Q: What does r2SCAN+rVV10 give for a C atom (bonded to H and 2 C; one of 4 alike) of intact adsorbed benzotriazole on pristine NiAl(110) (adsorbed at a surface density of 1.08 × 10¹⁴ per cm²)?
A: The bond length d(C-H) is 1.08 angstrom, the C-C bond length (min) is 1.38 angstrom, the C-C bond length (max) is 1.39 angstrom and the height above the topmost non-hydrogen atom of the adsorbate-free surface is 3.8 angstrom.